{"compound": "lithium-doped SnS with a dopant concentration of 10^18.32 cm⁻³, annealed at 250 °C after growth at 350 °C, an anion share of 1 and a hydrogen partial pressure of 10^−2 bar", "method": "Our DFT code (r2SCAN)", "remark": "hydrogen from H2 or its compound with the anion, whichever gives it the lower chemical potential; in holes, at the solubility limit", "common logarithm of the doping limit per cubic centimetre": 20.27}
{"compound": "Be-doped BP (10^19 cm⁻³) grown at 1100 °C with an anion share of 0.4", "method": "Our DFT code (r2SCAN)", "remark": "in holes, at the solubility limit", "common logarithm of the doping limit per cubic centimetre": 19.28}
{"compound": "4H-SiC:Al ([Al] = 10^20.3 cm⁻³, growth temperature 2200 °C, anion share 1)", "method": "VASP (PBEsol with hybrid band edges)", "remark": "in holes, at the solubility limit", "common logarithm of the doping limit per cubic centimetre": 18.02}
{"compound": "aluminum-doped 4H-SiC with a doping concentration of 10^19.6 cm⁻³, grown at 1950 °C, an anion share of 0.5 and a hydrogen pressure of 10^−1 bar", "method": "Our DFT code (r2SCAN)", "remark": "hydrogen from H2 or its compound with the anion, whichever gives it the lower chemical potential; in holes, at the solubility limit", "common logarithm of the doping limit per cubic centimetre": 20.34}